Computed values

We ran r2SCAN+rVV10 shifted to the HSE06 gap on C$_{14}$H$_{14}$Cl$_{2}$N$_{4}$Pb (No. 13) and found that its threshold energy for direct absorption of 1 per micrometer is 2.92 eV, its computed absorption edge offset above E$_{g}$ is 0.07 eV, its threshold energy for direct absorption of 10 per micrometer is 3.60 eV, its absorption coefficient at 589 nm from direct transitions is 0.00 per μm and its ideal solar cell efficiency for a 0.5 μm thick absorber with direct absorption only is 4.0 %.

We ran r2SCAN+rVV10 shifted to the HSE06 gap on C17H16OS (P-1) and found that its threshold energy for direct absorption of 1 per micrometer is 4.52 eV, its computed absorption edge offset above E$_{g}$ is 0.10 eV, its threshold energy for direct absorption of 10 per micrometer is 5.25 eV, its absorption coefficient at 589 nm from direct transitions is 0.00 per μm and its ideal solar cell efficiency for a 0.5 μm thick absorber with direct absorption only is 0.0 %.

We ran r2SCAN shifted to the HSE06 gap on Na$_{3}$PdSc$_{3}$O$_{8}$ (No. 166) and found that its threshold energy for direct absorption of 1 per micrometer is 3.91 eV, its computed absorption edge offset above E$_{g}$ is 0.53 eV, its threshold energy for direct absorption of 10 per micrometer is 4.35 eV, its absorption coefficient at 589 nm from direct transitions is 0.00 per μm and its ideal solar cell efficiency for a 0.5 μm thick absorber with direct absorption only is 0.3 %.

When KNa2AuS2 (Pnnm) is calculated with r2SCAN+rVV10 shifted to the HSE06 gap, the threshold energy for direct absorption of 1 per micrometer is 3.92 eV, the computed absorption edge offset above E$_{g}$ is 0.27 eV, the threshold energy for direct absorption of 10 per micrometer is 4.11 eV, the absorption coefficient at 589 nm from direct transitions is 0.00 per μm and the ideal solar cell efficiency for a 0.5 μm thick absorber with direct absorption only is 0.1 %.